DFT results

Task: estimate the r2SCAN result for intermetallic Sr3Co2Sn7 (Cmmm).
Answer: average Bader charge of Sr 1.34 e, average Bader charge of Co -0.50 e and average Bader charge of Sn -0.43 e

Task: estimate the r2SCAN result for yttrium cobalt iridium silicide (Y2CoIr4Si3) (P-4m2).
Answer: average Bader charge of Y 1.83 e, average Bader charge of Co 0.29 e, average Bader charge of Ir -1.82 e and average Bader charge of Si 1.11 e

Q: What does r2SCAN+rVV10 give for thallium calcium scandium bromide (TlCaScBr6) (P-31c)?
A: The average Bader charge of Tl is 0.73 e, the average Bader charge of Ca is 1.56 e, the average Bader charge of Sc is 1.93 e and the average Bader charge of Br is -0.70 e.

Q: What does r2SCAN give for yttrium platinum sulfide (Y4PtS2) (Cmcm)?
A: The average Bader charge of Y is 1.58 e, the average Bader charge of Pt is -2.91 e and the average Bader charge of S is -1.70 e.

Q: What does r2SCAN give for P4ON6 (Pnnm)?
A: The average Bader charge of P is 3.72 e, the average Bader charge of O is -1.63 e and the average Bader charge of N is -2.21 e.

Task: estimate the r2SCAN result for intermetallic Pd2Au3Sn8 (P2/m).
Answer: average Bader charge of Pd -0.73 e, average Bader charge of Au -0.90 e and average Bader charge of Sn 0.52 e

Task: estimate the r2SCAN result for intermetallic RhAl8 (I4/mmm).
Answer: average Bader charge of Rh -3.03 e and average Bader charge of Al 0.38 e

Q: What does r2SCAN give for silver scandium indium oxide (Ag2ScInO4) (P-3m1)?
A: The average Bader charge of Ag is 0.51 e, the average Bader charge of Sc is 2.10 e, the average Bader charge of In is 1.95 e and the average Bader charge of O is -1.27 e.

Task: estimate the r2SCAN+rVV10 result for C9H11NO4S (P2_1).
Answer: average Bader charge of C 0.23 e, average Bader charge of H 0.12 e, average Bader charge of O -1.29 e, average Bader charge of N -1.42 e and average Bader charge of S 3.19 e

Q: What does r2SCAN+rVV10 give for rubidium technetium chloride (RbTcCl6) (R-3m)?
A: The average Bader charge of Rb is 0.88 e, the average Bader charge of Tc is 1.82 e and the average Bader charge of Cl is -0.45 e.

Q: What does r2SCAN give for plutonium zirconium arsenide (PuZrAs2) (R-3m)?
A: The average Bader charge of Pu is 1.39 e, the average Bader charge of Zr is 1.74 e and the average Bader charge of As is -1.56 e.

Task: estimate the r2SCAN+rVV10 result for C22H28Br2N4O2PdS2 (P-1).
Answer: average Bader charge of N -1.31 e, average Bader charge of H 0.11 e, average Bader charge of Pd 0.42 e, average Bader charge of C 0.22 e, average Bader charge of O -1.21 e and average Bader charge of S 0.10 e

Task: estimate the r2SCAN result for Nb6Fe7 μ phase.
Answer: average Bader charge of Nb 0.57 e and average Bader charge of Fe -0.49 e

Task: estimate the r2SCAN result for intermetallic Pd8CuAu3 (P1).
Answer: average Bader charge of Pd 0.01 e, average Bader charge of Cu 0.36 e and average Bader charge of Au -0.15 e

Task: estimate the r2SCAN result for intermetallic Ti2Mn3Ga (P6_3/mmc).
Answer: average Bader charge of Ti 1.15 e, average Bader charge of Mn -0.48 e and average Bader charge of Ga -0.86 e

Q: What does r2SCAN give for Hf2ZrAgN (P4/mmm)?
A: The average Bader charge of Hf is 1.30 e, the average Bader charge of Zr is 1.37 e, the average Bader charge of Ag is -1.81 e and the average Bader charge of N is -2.16 e.